{"formula": "In2Ga2NSb3", "sg": "No. 160", "xc": "DFT (PBEsol)", "density [g/cm³]": 5.882, "mean distance to the nearest neighbour [Å]": 2.451, "lattice constant a [Å]": 4.178, "lattice constant c [Å]": 41.93, "mean distance from the N site to its 4 nearest neighbours [Å]": 2.323}
{"formula": "CdZnO2", "sg": "No. 123", "xc": "PBE+D3(BJ)", "density [g/cm³]": 7.105, "mean distance to the nearest neighbour [Å]": 2.122, "lattice constant a [Å]": 3.977, "lattice constant c [Å]": 3.100, "mean distance from the Zn site to its 4 nearest neighbours [Å]": 1.988}